First-principles data

Compound; System; Method; Al-Cl bond distance (bond that forms during the reaction) [Å]; Mayer bond order of the Al–Cl bond formed in the reaction
prereaction complex for the ligand exchange RuHCl(CO)3(g) + AlH3(g) → RuH2(CO)3(g) + AlH2Cl(g); spin singlet; ωB97X-D3(BJ); 4.50; 0.02
the product complex of the gas-phase ligand exchange WCl6 + Al(N(CH3)2)3 → W(N(CH3)2)Cl5 + Al(N(CH3)2)2Cl; singlet; ωB97X-D3(BJ); 2.14; 1.01